DFT results

DFT (r2SCAN) run on Au5Sb (P-62m) finished: average net Bader charge per Au atom = -0.13 e, average net Bader charge per Sb atom = 0.66 e
DFT (r2SCAN) run on Ru2K4OF10 (I4/mmm, no. 139) finished: average net Bader charge per K atom = 0.91 e, average net Bader charge per Ru atom = 2.04 e, average net Bader charge per O atom = -0.83 e, average net Bader charge per F atom = -0.69 e
DFT (r2SCAN) run on Ti4AsPN2 (P-6m2, no. 187) finished: average net Bader charge per Ti atom = 1.60 e, average net Bader charge per As atom = -1.24 e, average net Bader charge per P atom = -1.39 e, average net Bader charge per N atom = -1.88 e
r2SCAN+rVV10 run on C14H16N2O2 (C2/c, no. 15) finished: average net Bader charge per C atom = 0.17 e, average net Bader charge per H atom = 0.15 e, average net Bader charge per O atom = -1.16 e, average net Bader charge per N atom = -1.20 e
r2SCAN+rVV10 run on Sr2InNpS6 (P21/c) finished: average net Bader charge per Sr atom = 1.56 e, average net Bader charge per In atom = 1.45 e, average net Bader charge per Np atom = 2.02 e, average net Bader charge per S atom = -1.10 e
DFT (r2SCAN) run on Rb2SrCu3F12 (C2/m) finished: average net Bader charge per Rb atom = 0.93 e, average net Bader charge per Sr atom = 1.74 e, average net Bader charge per Cu atom = 1.66 e, average net Bader charge per F atom = -0.72 e
r2SCAN+rVV10 run on EuLiFr2Cl6 (Fm-3m, no. 225) finished: average net Bader charge per Fr atom = 0.88 e, average net Bader charge per Li atom = 0.92 e, average net Bader charge per Eu atom = 1.99 e, average net Bader charge per Cl atom = -0.78 e
DFT (r2SCAN) run on LiPdPb (P63/mmc) finished: average net Bader charge per Li atom = 0.87 e, average net Bader charge per Pd atom = -0.81 e, average net Bader charge per Pb atom = -0.06 e
DFT (r2SCAN) run on AuAg2Sc (Pmmn, no. 59) finished: average net Bader charge per Sc atom = 1.66 e, average net Bader charge per Ag atom = -0.32 e, average net Bader charge per Au atom = -1.02 e
DFT (r2SCAN) run on GaV (P2_1/m, no. 11) finished: average net Bader charge per V atom = 0.61 e, average net Bader charge per Ga atom = -0.61 e
DFT (r2SCAN) run on Ag3Ce2NaS6 (C2/m, no. 12) finished: average net Bader charge per Na atom = 0.86 e, average net Bader charge per Ag atom = 0.48 e, average net Bader charge per Ce atom = 1.94 e, average net Bader charge per S atom = -1.03 e
DFT (r2SCAN) run on In5TaHf6 (Cmmm, no. 65) finished: average net Bader charge per Hf atom = 0.82 e, average net Bader charge per Ta atom = -0.60 e, average net Bader charge per In atom = -0.86 e
r2SCAN+U run on Pd2CuO4 (Fd-3m, no. 227) finished: average net Bader charge per Cu atom = 0.88 e, average net Bader charge per Pd atom = 1.32 e, average net Bader charge per O atom = -0.88 e
r2SCAN+rVV10 run on C12H12BiI3N2 (P-1, no. 2) finished: average net Bader charge per N atom = -1.37 e, average net Bader charge per H atom = 0.07 e, average net Bader charge per C atom = 0.17 e, average net Bader charge per Bi atom = 1.38 e, average net Bader charge per I atom = -0.49 e
DFT (r2SCAN) run on TiY (Pbcm, no. 57) finished: average net Bader charge per Y atom = 0.89 e, average net Bader charge per Ti atom = -0.89 e
r2SCAN+U run on BiMn3(BO3)4 (C2) finished: average net Bader charge per Bi atom = 2.08 e, average net Bader charge per Mn atom = 1.92 e, average net Bader charge per B atom = 2.42 e, average net Bader charge per O atom = -1.46 e